Calculated properties

r²SCAN run on Nd3Mn4Rh9B2 (P6/mmm) finished: volume = 16.1 Å^3/atom
r²SCAN run on Sc2AlSiB2C2 (P3m1) finished: volume = 10.8 Å^3/atom
r²SCAN+U run on Sc3V2F15 (P2/m) finished: volume = 16.2 Å^3/atom
r²SCAN run on NiCo2O2(BO3) (P2/m) finished: volume = 9.0 Å^3/atom